Calculated properties

Calculations on ferroelectric orthorhombic (Pca2_1) Hf₀.₅Zr₀.₅O₂(111) sandwiched between short-circuited Ir(111) electrodes (6 cation planes thick, ordered alloy, fcc Ir strained to fit the film, abrupt single-domain model, polarization counted from cubic fluorite, with 1 O removed for each outermost cation at its top interface, polarized toward the top interface, at the interface that the polarization points away from) with r2SCAN+rVV10 (remark: not checked against measurements) yield an areal density of Zr(film)–Ir(electrode) contacts of 13.3 per nm², a shortest contact distance between film Zr and electrode Ir atoms of 3.03 angstrom and an avg. contact length, film Zr to electrode Ir of 3.36 angstrom.